β-tin Si (I41/amd)
functional: DFT-r2SCAN
ρ: 3.06 g/cc
E_hull (compound itself excluded from the hull): 427 meV per atom
cohesive energy: 4.24 eV atom⁻¹
DOS at E_F: 0.33 per eV per atom
lab value: Si (diamond, Fd-3m): cohesive energy 4.66 eV per atom (0 K); Si (phase not stated): density 2.33 g/cm³ (77 K)

Rb3Co2O5 (No. 6)
functional: r2SCAN+U
ρ: 3.90 g/cc

CsZnSbTeSe2 (No. 36)
functional: DFT-r2SCAN
ρ: 5.09 g/cc
E_hull (compound itself excluded from the hull): 28 meV per atom
cohesive energy: 2.76 eV atom⁻¹

CuPdF6 (No. 2)
functional: DFT-r2SCAN
ρ: 4.95 g/cc
E_hull (compound itself excluded from the hull): -51 meV per atom
cohesive energy: 3.27 eV atom⁻¹

MnCo4Ga (No. 65)
functional: DFT-r2SCAN
ρ: 8.53 g/cc
cohesive energy: 4.31 eV atom⁻¹
DOS at E_F: 0.685 per eV per atom

Rb2SmScSe4 (No. 166)
functional: r2SCAN+rVV10
ρ: 4.82 g/cc
E_hull (compound itself excluded from the hull): 19 meV per atom

RbFePdF6 (No. 216)
functional: r2SCAN+U
ρ: 4.32 g/cc
E_hull (compound itself excluded from the hull): 16 meV per atom

CsAgNd2Te4 (No. 63)
functional: DFT-PBE
ρ: 5.83 g/cc
E_hull (compound itself excluded from the hull): 11 meV per atom

ZnP2O6 (I4122)
functional: DFT-PBE
ρ: 1.44 g/cc
E_hull (compound itself excluded from the hull): 49 meV per atom
cohesive energy: 4.94 eV atom⁻¹
lab value: ZnP2O6 (amorphous): density 2.88 g/cm³ (melt-quenched glass)

UTc2Ga (No. 194)
functional: DFT-PBE
ρ: 11.12 g/cc
cohesive energy: 5.88 eV atom⁻¹
DOS at E_F: 0.97 per eV per atom

AuSbF8 (P-1)
functional: r2SCAN+D4
ρ: 5.33 g/cc
E_hull (compound itself excluded from the hull): 27 meV per atom

CoFeO2(OH)2 (No. 14)
functional: r2SCAN+rVV10
ρ: 5.07 g/cc
E_hull (compound itself excluded from the hull): 29 meV per atom
cohesive energy: 4.60 eV atom⁻¹

KLiNi2O4 (Cmcm)
functional: r2SCAN+U
ρ: 4.72 g/cc
E_hull (compound itself excluded from the hull): 40 meV per atom

MnFeIr2 (P4/mmm)
functional: DFT-PBE
ρ: 15.56 g/cc
E_hull (compound itself excluded from the hull): 30 meV per atom
cohesive energy: 6.06 eV atom⁻¹
DOS at E_F: 0.78 per eV per atom

Li2CrN2 (P-4m2)
functional: DFT-r2SCAN
ρ: 3.38 g/cc
cohesive energy: 3.79 eV atom⁻¹
DOS at E_F: 0.16 per eV per atom

TlTaSe3 (C2221)
functional: r2SCAN+rVV10
ρ: 7.77 g/cc
E_hull (compound itself excluded from the hull): 42 meV per atom
cohesive energy: 4.48 eV atom⁻¹
DOS at E_F: 0.18 per eV per atom

manganese(II) metasilicate (No. 15)
functional: r2SCAN+U
ρ: 3.75 g/cc
lab value: MnSiO3 (rhodonite, P-1): density 3.71 g/cm³ (298 K)

Sc2SbAsO6 (R3)
functional: rev-vdW-DF2
ρ: 4.10 g/cc
E_hull (compound itself excluded from the hull): 50 meV per atom

Rb3CrS4 (Ccc2)
functional: DFT-r2SCAN
ρ: 2.90 g/cc
cohesive energy: 3.31 eV atom⁻¹

YAcO2Cl2 (No. 74)
functional: DFT-r2SCAN
ρ: 5.88 g/cc
E_hull (compound itself excluded from the hull): 32 meV per atom
cohesive energy: 6.09 eV atom⁻¹

NpOsZn (R3m)
functional: DFT-PBE
ρ: 15.08 g/cc
E_hull (compound itself excluded from the hull): 51 meV per atom
cohesive energy: 4.87 eV atom⁻¹
DOS at E_F: 1.96 per eV per atom

K2TlTaTe4 (I-42m)
functional: r2SCAN+rVV10
ρ: 5.48 g/cc
cohesive energy: 3.56 eV atom⁻¹

spinel NFO
functional: DFT-r2SCAN
ρ: 5.26 g/cc
E_hull (compound itself excluded from the hull): 167 meV per atom
cohesive energy: 5.03 eV atom⁻¹
lab value: density 5.38 g/cm³ (spinel, X-ray density)

ThCrSi (P4/nmm)
functional: DFT-PBE
ρ: 8.53 g/cc
E_hull (compound itself excluded from the hull): 111 meV per atom
cohesive energy: 5.39 eV atom⁻¹
DOS at E_F: 0.46 per eV per atom

CsCuS (No. 63)
functional: r2SCAN+rVV10
ρ: 4.13 g/cc
cohesive energy: 3.51 eV atom⁻¹

CsLiBrCl (Cmcm)
functional: r2SCAN+rVV10
ρ: 3.43 g/cc
E_hull (compound itself excluded from the hull): 14 meV per atom
cohesive energy: 3.38 eV atom⁻¹

LuBS3 (Pna21)
functional: DFT-PBE
ρ: 5.00 g/cc
E_hull (compound itself excluded from the hull): 91 meV per atom
cohesive energy: 5.06 eV atom⁻¹

Ce2FeRu3 (R-3m)
functional: DFT-r2SCAN
ρ: 10.11 g/cc
E_hull (compound itself excluded from the hull): 58 meV per atom
cohesive energy: 5.53 eV atom⁻¹
DOS at E_F: 0.82 per eV per atom

CsMgP (No. 129)
functional: r2SCAN+rVV10
ρ: 3.67 g/cc
E_hull (compound itself excluded from the hull): -156 meV per atom
cohesive energy: 2.86 eV atom⁻¹

GdSeI (No. 59)
functional: r2SCAN+rVV10
ρ: 5.59 g/cc
E_hull (compound itself excluded from the hull): 7 meV per atom
cohesive energy: 4.72 eV atom⁻¹

Cu2Be7Te8 (No. 6)
functional: DFT-r2SCAN
ρ: 5.38 g/cc
E_hull (compound itself excluded from the hull): 57 meV per atom
cohesive energy: 3.43 eV atom⁻¹

Y3Co2N3 (No. 139)
functional: DFT-r2SCAN
ρ: 6.16 g/cc
E_hull (compound itself excluded from the hull): 225 meV per atom
cohesive energy: 5.77 eV atom⁻¹
DOS at E_F: 0.08 per eV per atom